IBr3Cl4 [Pm, #6] by HSE06+D3(BJ) → conduction-band effective mass 1.82 m0
Mn2B2Si [Cmmm, #65], -0.8% (001) biaxial strain by HSE06 → computed bandgap 0.0 eV
Ti6AlSi [P-6m2] by r2SCAN → ΔH_f -0.4 eV/atom
Fe3Al2Pb [P-6m2, #187] by r2SCAN → magnetic moment per atom 1.0 μB per atom
Hf2S [P6_3/mmc, #194], -1.2% (10-10) biaxial strain by mBEEF → volume 19 A^3/atom
VNb2Mn3 [P4/mmm, #123] by r²SCAN+SOC → near-Fermi-level density of states (DOS, window half-width ≈ 0.2 eV) 0.318 states/eV per atom
GaAlPSb [P-4m2] by r2SCAN → conduction-band effective mass 0.15 m0
ZnAt2 [P4_2/nmc, #137] by optB86b-vdW → frequency of the lowest Γ-point optical mode (negative values denote imaginary frequencies) 17.20 1/cm
In2GaAl2N5 [Cm, #8] by HSE06 (remark: doubtful: it includes the strain energy of another functional's geometry) → ΔH_mix relative to Ga3Al2N5 (Imm2) and In3Al2N5 (Imm2) 8.585 meV per atom
SrCo2In2 [I4/mmm] by PBEsol → calculated density 7.287 g/cm3, mean nearest-neighbour (NN) spacing 2.585 Å, cell parameter a 4.398 Å, unit cell dimension c 10.25 Å, average distance from the Co site to its 5 nearest neighbors 2.554 Å
Ba4P2ClBr [P2/m] by r²SCAN+D4 → ΔH_f -1.9 eV/atom
CdSiF6 [R-3, #148], -2% (10-10) biaxial strain by SevenNet-0 (machine-learned potential) → frequency of the lowest Γ-point optical mode (negative values denote imaginary frequencies) 98.97 1/cm